Simulation summary

formula & method & remark & reaction threshold energy from thermochemistry at 0 K [eV] \\
\hline
the gas-phase dissociative electron attachment e⁻ + Ge(SiH3)3 → Ge(SiH3)2 + SiH3⁻ & r2SCAN-D4//ωB97X-D3(BJ) & not checked against measurements & 1.16 \\
gas-phase dissociative ionization e⁻ + Hf(NMe2)2(OiPr) → Hf(NMe2)2⁺ + OiPr + 2 e⁻ & PBE0-D3(BJ)//ωB97X-D3(BJ) & not checked against measurements & 10.62 \\